{"formula": "reaction Rh(EtCp)(cod)* + H* → Rh(cod)* + EtCpH* on Rh(100)", "case": "EtCpH: 1-ethylcyclopentadiene, cod: 1,5-cyclooctadiene", "xc": "harmonic transition-state theory on optB88-vdW//rev-vdW-DF2", "remark": "the same calculation in rev-vdW-DF2 missed its lab check on barriers; an adsorbed state has a lower form, perhaps behind a barrier; the program warned about an electronic state; only an estimate, as no saddle converged", "log10 of the forward rate constant in s⁻¹ (200 °C, per site at unit coverages)": 3.5, "log10 of the forward rate constant in s⁻¹ (300 °C, per site at unit coverages)": 5.0, "log10 of the forward rate constant in s⁻¹ (400 °C, per site at unit coverages)": 6.1}
{"formula": "hexagonal lanthana", "case": "Ge substituting for La next to Ge substituting for La (Ge_La–Ge_La), charge -1, spin 1/2, about C1 symmetry, nucleus: La with 7 O at 2.30 to 2.93 Å, 3.82 Å from the atom with the most spin", "xc": "HSE", "remark": "this charge is never the stable one; the isotropic part lacks core polarization", "isotropic ¹³⁹La hyperfine coupling a [MHz]": 31.7, "axial ¹³⁹La hyperfine coupling b (A∥ = a + 2b) [MHz]": 2.47}
{"formula": "SiH2Cl2* dissociation into SiH2Cl* and Cl* on Si-terminated Mo3Si(110) with 7.4 preadsorbed Br atoms per nm²", "case": "simulation cell of 1.35 nm² in the surface plane", "xc": "r2SCAN+rVV10//rev-vdW-DF2", "remark": "the same calculation in rev-vdW-DF2 missed its lab check on clean surfaces' barriers; it binds differently on the clean surface", "energy of the transition state less that on the clean surface, both relative to the gas [eV]": 3.37}
{"formula": "clean Pd(111)", "case": "C atom (in C2H5; bonded to 2 H and C, and to Pd of the surface) of the adsorbed product of the step ZnEt2 → ZnEt* + Et*, surface coverage 0.95 nm⁻²", "xc": "RPBE ΔSCF on r2SCAN+rVV10 geometries", "remark": "not checked against measurements; the product may have lower forms", "core-level C 1s binding-energy shift (relative to C bonded to 3 H and C in gaseous ZnEt2, after adding the adsorbate-free surface's work function) [eV]": -2.08}